Calculated properties

R-type WSe₂ homobilayer switching from AbA BcB to AbA CaC stacking by interlayer sliding, at -4% biaxial strain, sites lettered from the bottom, anions in capitals by r2SCAN+rVV10 (remark: not checked against measurements) -> lattice constant (fixed at the lone layer's with this strain) 3.171 Å, change in the electrostatic potential step (vacuum above minus below) 68.2 mV, switchable 2D polarization (half the magnitude of the change in the vertical dipole per area) 0.302 pC/m, interlayer binding energy 22.42 meV/Å², sliding barrier 11.86 meV per unit cell, sliding barrier per area 1.362 meV/Å²
stack of α-In2Se3 (fourfold side down), α-In2Se3 (fourfold side down) and α-In2Se3 (fourfold side up) (bottom to top) in AbBcA BaAcB AcBbA stacking, sites lettered from the bottom, anions in capitals by optB86b-vdW (remark: not checked against measurements) -> lattice constant (fixed at the lone layer's) 4.047 Å
a 5-layer stack of BN in Ab Ca Ac Cb Bc stacking, sites lettered from the bottom, anions in capitals by LDA (remark: not checked against measurements) -> lattice constant (fixed at the lone layer's) 2.489 Å, electrostatic potential step (vacuum above minus below) -1.0 mV, out-of-plane 2D polarization (positive upward) -0.009 pC/m
5-layer stack of MoS2 in AbA CaC AbA BcB CbC stacking, sites lettered from the bottom, anions in capitals by r2SCAN+rVV10 -> lattice constant (fixed at the lone layer's) 3.171 Å
multilayer WS₂ (N = 4 layers) in AbA/BcB/CaC/AbA registry, sites lettered from the bottom, anions in capitals by LDA (remark: not checked against measurements) -> lattice constant (fixed at the lone layer's) 3.131 Å, electrostatic potential step (vacuum above minus below) -238.3 mV, out-of-plane 2D polarization (positive upward) -2.110 pC/m
parallel-stacked WS₂/MoS₂/WS₂ sandwich structure (AbA BcB AbA), sites lettered from the bottom, anions in capitals, strained to a common lattice by r2SCAN+rVV10 (remark: not checked against measurements) -> lattice constant 3.173 Å, biaxial strain of the WS2 layer -0.02 %, biaxial strain of the MoS2 layer 0.05 %, interlayer binding energy (per interface) 22.08 meV/Å², electrostatic potential step (vacuum above minus below) 0.0 mV, out-of-plane 2D polarization (positive upward) 0.000 pC/m